Simulation summary

| crystal | space group | functional | K0 [GPa] |
|---|---|---|---|
| MoRu | Cmmm, no. 65 | r2SCAN meta-GGA | 294 |
| CaSb₄Te₇ | P-3m1, no. 164 | r2SCAN meta-GGA | 23 |